- α-nickel sulphide, Zn interstitial: DFT-r2SCAN voltage for one added Zn atom -0.71 V, volume that one added Zn atom takes up 17.9 Å³, change of the cell's net moment with one Zn atom added 2 μB